First-principles data

When Ca2ZrFeO6 (Fm-3m) is calculated with PBE (remark: doubtful), the net magnetization is 0.2 μB per atom. We ran HSE06@PBE on trigonal InGa$_3$Se$_3$S (P3m1, #156) (biaxially strained by +0.8% in the (0001) plane) and found that its theoretical E$_g$^dir is 1.217 eV. When orthorhombic HfMoTiN$_3$ (Imm2, #44) is calculated with SevenNet-0 (machine-learned potential) (remark: without LO-TO splitting), the highest-frequency Γ mode without LO–TO splitting is 473 cm-1. We ran PBEsol on tetragonal Sr$_2$MnO$_4$ (I4/mmm, #139) (under uniaxial strain of +1% in the [110] direction) and found that its net magnetization is 0.0 μB per atom.